[PBEsol] Cu₂Pt₆CaBa₃ (space group R3m, rhombohedral): formation enthalpy = -0.64 eV atom⁻¹
[r²SCAN] MgPd3P (space group P21/m): formation enthalpy = -0.59 eV atom⁻¹
[HSE06] TiTaHf₂O₈ (space group C222, orthorhombic): formation enthalpy = -3.41 eV atom⁻¹
[PBEsol] Zn₉Ti₂La (space group R3̄m, rhombohedral): formation enthalpy = -0.24 eV atom⁻¹
[PBEsol] Pd₂CoHf₆ (space group Amm2, orthorhombic): formation enthalpy = -0.37 eV atom⁻¹
[MACE-MPA-0 (machine-learned potential)] WSeTe (space group C2/m, monoclinic) (remark: doubtful: it includes the strain energy of another functional's geometry): formation enthalpy = -0.33 eV atom⁻¹
[OFR2] Ga₅Hf₂ (space group P4/mbm, tetragonal) (remark: doubtful: it includes the strain energy of another functional's geometry): formation enthalpy = -0.34 eV atom⁻¹
[MS-PBEl] Zn₃RhLa₃Ge₂ (space group P6̄2m, hexagonal) (remark: doubtful: it includes the strain energy of another functional's geometry): formation enthalpy = -0.69 eV atom⁻¹